| Compound | Space group | System | Theory | Remark | Surface energy σ [J/m2] |
|---|---|---|---|---|---|
| FePd6Au | Fm-3m | (331) surface | r²SCAN | - | 1.6 |
| (112)-oriented tetragonal triiron boride surface | I-4, tetragonal | - | r²SCAN | - | 2.6 |
| (010)-oriented Cu9Au5 surface | C2/m, monoclinic | - | r²SCAN | - | 1.4 |
| (110)-oriented BaSrZnTeO6 surface | F-43m, cubic | - | r²SCAN | - | 1.1 |
| (210)-oriented Hf3Si surface | P42/n, tetragonal | - | r²SCAN | - | 2.2 |
| (01-11)-oriented Y2Mn2Co15 surface | R-3m, rhombohedral | - | r²SCAN | - | 2.2 |
| (111)-oriented Y5Ir3 surface | P4/ncc, tetragonal | - | r²SCAN | - | 1.2 |
| (131)-oriented SnSe3 surface | Cmcm, orthorhombic | - | r²SCAN+rVV10 | perhaps lowered by a distortion | 0.2 |
| (20-3)-oriented Sr8CeZr7O24 surface | P-1, triclinic | - | r²SCAN | - | 1.2 |
| (001)-oriented CuGa5Se8 surface | P-42m, tetragonal | - | r²SCAN+rVV10 | may be polar | 0.5 |
| B6As | R-3m | (01-12) surface | r²SCAN | - | 2.4 |
| (103)-oriented ThCr2Si2-type LaCo2Si2 surface | I4/mmm, tetragonal | - | r²SCAN | - | 1.4 |
| (001)-oriented YRhCd2 surface | Cmcm, orthorhombic | - | r²SCAN | - | 1.0 |
| NbV5C3 | C2/m | (111) surface | r²SCAN+rVV10 | - | 3.1 |
| (114)-oriented PrGa2Al2 surface | I4/mmm, tetragonal | - | r²SCAN | - | 0.8 |
| (01-11)-oriented Zn17MnW18N36 surface | P-3m1, trigonal | - | r²SCAN | may be polar | 2.2 |
| (010)-oriented TiTaSi surface | Fddd, orthorhombic | - | r²SCAN | - | 2.5 |
| pyrochlore Lu2Zr2O7 | Fd-3m | (110) surface | r²SCAN | - | 1.3 |
| (110)-oriented Heusler Ir2MnGa surface | - | - | r²SCAN | - | 2.1 |
| CaGe4O9 | C2 | (130) surface | r²SCAN | - | 1.2 |
| Tb4Co2C3 | P2/m | (10-2) surface | r²SCAN | - | 1.5 |
| (010)-oriented SrAu10Zn2 surface | Fmmm, orthorhombic | - | r²SCAN | - | 0.9 |
| (10-11)-oriented LuAuGe surface | P63mc, hexagonal | - | r²SCAN | - | 1.3 |
| (110)-oriented Be32Se31Cl surface | P-43m, cubic | - | r²SCAN | - | 0.5 |